DFT (PBEsol) run on orthorhombic tetraindium triselenide (Pnnm), temperature: 300 finished: κL in the highest-conductivity direction (BTE, PBEsol, 300 K) = 0.94 W m⁻¹ K⁻¹, directionally averaged isotopically pure lattice thermal conductivity κ_lat at 300 K from the Boltzmann transport equation with the PBEsol functional = 0.64 W m⁻¹ K⁻¹, relative contribution of four-phonon processes to the scattering of heat-carrying modes at 300 K, from the Boltzmann transport equation with the PBEsol functional = 18.0 %, phonon mean free path at 50% cumulative lattice thermal conductivity at 300 K (BTE, PBEsol) = 14.7 nm, κL along a at 300 K (PBEsol, phonon BTE) = 0.52 W m⁻¹ K⁻¹, κL along b at 300 K (BTE, PBEsol) = 0.45 W m⁻¹ K⁻¹ [experiment: thermal conductivity 1 W/(m K) (polycrystal, 298 K, spark plasma sintered, micron-sized grains)]
DFT (PBEsol) run on zinc rhodium oxide spinel, temperature: 300 finished: κL in the highest-conductivity direction (BTE, PBEsol, 300 K) = 45.29 W m⁻¹ K⁻¹, directionally averaged isotopically pure lattice thermal conductivity κ_lat at 300 K from the Boltzmann transport equation with the PBEsol functional = 47.21 W m⁻¹ K⁻¹, relative contribution of four-phonon processes to the scattering of heat-carrying modes at 300 K, from the Boltzmann transport equation with the PBEsol functional = 7.1 %, phonon mean free path at 50% cumulative lattice thermal conductivity at 300 K (BTE, PBEsol) = 135.1 nm, κL along a at 300 K (PBEsol, phonon BTE) = 45.29 W m⁻¹ K⁻¹, κL along b at 300 K (BTE, PBEsol) = 45.29 W m⁻¹ K⁻¹